Computed values

| Crystal | Space group | Functional | Result |
|---|---|---|---|
| orthorhombic Ba5SnBi2 | Pnma | r2SCAN+rVV10 | number of electrons in occupied 6s states per Bi atom 1.9; VBM-referenced center of mass of the occupied Bi 6s partial DOS -9.55 eV; number of electrons in occupied 6p states per Bi atom 4.9; VBM-referenced center of mass of the occupied Bi 6p partial DOS -1.07 eV |
| TlPaBr6 | R-3 | r2SCAN+rVV10 | number of electrons in occupied 4p states per Br atom 5.2; VBM-referenced center of mass of the occupied Br 4p partial DOS -1.56 eV |
| orthorhombic Ni2(SeO3)F2 | Pnma | r2SCAN+U | number of electrons in occupied 3d states per Ni atom 8.2; VBM-referenced center of mass of the occupied Ni 3d partial DOS -2.33 eV; number of electrons in occupied 4p states per Se atom 2.1; VBM-referenced center of mass of the occupied Se 4p partial DOS -4.80 eV; number of electrons in occupied 2p states per O atom 5.0; VBM-referenced center of mass of the occupied O 2p partial DOS -2.97 eV |
| monoclinic Na2CdThS4 | P2/m | r2SCAN meta-GGA | number of electrons in occupied 4d states per Cd atom 10; VBM-referenced center of mass of the occupied Cd 4d partial DOS -7.48 eV; number of electrons in occupied 6d states per Th atom 2.2; number of electrons in occupied 5f states per Th atom 0.7; VBM-referenced center of mass of the occupied Th 5f partial DOS -1.29 eV; number of electrons in occupied 3p states per S atom 4.9 |
| rhombohedral Ti6GeN | R-3m | r2SCAN meta-GGA | number of electrons in occupied 2p states per N atom 4.2; nitrogen 2p band centre (filled states only, Fermi level at zero) -5.68 eV |
| BaYMnTe4 | P21/m | r2SCAN+rVV10 | number of electrons in occupied 5p states per Ba atom 6.0; VBM-referenced center of mass of the occupied Ba 5p partial DOS -13.72 eV; number of electrons in occupied 4d states per Y atom 1.9; number of electrons in occupied 3d states per Mn atom 5.5; VBM-referenced center of mass of the occupied Mn 3d partial DOS -3.34 eV; number of electrons in occupied 5s states per Te atom 1.8 |
| Hf3Rh2CuAl3 | P-62m | r2SCAN meta-GGA | number of electrons in occupied 5d states per Hf atom 3.0; hafnium 5d band centre (filled states only, Fermi level at zero) -2.74 eV; number of electrons in occupied 4d states per Rh atom 8.3; rhodium 4d band centre (filled states only, Fermi level at zero) -3.20 eV; number of electrons in occupied 3d states per Cu atom 9.7; copper 3d band centre (filled states only, Fermi level at zero) -4.15 eV |
| La2GaAl7 | P-4m2 | r2SCAN meta-GGA | number of electrons in occupied 5d states per La atom 2.2; lanthanum 5d band centre (filled states only, Fermi level at zero) -2.57 eV; number of electrons in occupied 4f states per La atom 0.2; lanthanum 4f band centre (filled states only, Fermi level at zero) -1.39 eV; number of electrons in occupied 4s states per Ga atom 1.1; gallium 4s band centre (filled states only, Fermi level at zero) -6.88 eV |
| orthorhombic Na2LiMgH5 | Cmc21 | r2SCAN meta-GGA | number of electrons in occupied 1s states per H atom 1.6; VBM-referenced center of mass of the occupied H 1s partial DOS -1.97 eV |
| CaTiS3 | Pnma | r2SCAN meta-GGA | number of electrons in occupied 3d states per Ti atom 2.6; number of electrons in occupied 3p states per S atom 4.9; VBM-referenced center of mass of the occupied S 3p partial DOS -2.43 eV |
| orthorhombic Ni2SiP | Pbca | r2SCAN meta-GGA | number of electrons in occupied 3d states per Ni atom 8.8; nickel 3d band centre (filled states only, Fermi level at zero) -2.82 eV; number of electrons in occupied 3p states per Si atom 2.9; silicon 3p band centre (filled states only, Fermi level at zero) -4.68 eV; number of electrons in occupied 3p states per P atom 3.6; phosphorus 3p band centre (filled states only, Fermi level at zero) -4.63 eV |
| triclinic C30H30Er2N2O16 | P-1 | r2SCAN+rVV10 | number of electrons in occupied 2p states per C atom 2.6; VBM-referenced center of mass of the occupied C 2p partial DOS -4.50 eV; number of electrons in occupied 2p states per O atom 4.7; VBM-referenced center of mass of the occupied O 2p partial DOS -2.85 eV |
| C5H11Cl2O3V | P-1 | r2SCAN+rVV10 | number of electrons in occupied 3d states per V atom 3.1; VBM-referenced center of mass of the occupied V 3d partial DOS -3.09 eV; number of electrons in occupied 1s states per H atom 0.7; VBM-referenced center of mass of the occupied H 1s partial DOS -4.33 eV; number of electrons in occupied 2p states per C atom 3.0; VBM-referenced center of mass of the occupied C 2p partial DOS -3.99 eV |
| trigonal In2GeF6 | P-3m1 | r2SCAN meta-GGA | number of electrons in occupied 5s states per In atom 1.8; VBM-referenced center of mass of the occupied In 5s partial DOS -0.82 eV; number of electrons in occupied 5p states per In atom 0.4; VBM-referenced center of mass of the occupied In 5p partial DOS -3.83 eV; number of electrons in occupied 4s states per Ge atom 0.5; VBM-referenced center of mass of the occupied Ge 4s partial DOS -8.65 eV |
| trigonal Ce2N2Se | P-3m1 | r2SCAN meta-GGA | number of electrons in occupied 5d states per Ce atom 1.9; VBM-referenced center of mass of the occupied Ce 5d partial DOS -2.64 eV; number of electrons in occupied 4f states per Ce atom 0.9; VBM-referenced center of mass of the occupied Ce 4f partial DOS -0.99 eV; number of electrons in occupied 2p states per N atom 3.7; VBM-referenced center of mass of the occupied N 2p partial DOS -1.65 eV |
| UNb2O7 | Cmcm | r2SCAN+U | number of electrons in occupied 2p states per O atom 4.8; oxygen 2p band centre (filled states only, Fermi level at zero) -5.03 eV |